Calculated properties

the gas-phase dissociation IrMeF → IrF + CH3 / ωB97M-V//ωB97X-D3(BJ) (remark: not checked against measurements; includes a large, rough spin-orbit shift; a ground state's spin is unsure) / dissociation energy at 0 K: 2.75 eV
dissociation of WSF into WF and S in the gas phase / PBE0-D3(BJ)//ωB97X-D3(BJ) (remark: not checked against measurements) / dissociation energy at 0 K: 5.61 eV
loss of one Ni atom from Ni(PF3) to give PF3 in the gas phase / CCSD(T)//ωB97X-D3(BJ) (remark: not checked against measurements; some of this molecule's thresholds have a large triples correction) / dissociation energy at 0 K: 1.79 eV
the gas-phase dissociation AlH2(NCO) → AlH2 + NCO / ωB97M-V//ωB97X-D3(BJ) (remark: not checked against measurements) / dissociation energy at 0 K: 5.38 eV